{"formula": "InGa5As5Sb", "sg": "Pm", "case": "V_Ga^× (site 5 of 5), vs. pure elements, 24 atoms/cell", "xc": "HSE06", "remark": "doubtful: it includes the strain energy of another functional's geometry", "energy of formation [eV]": 3.06}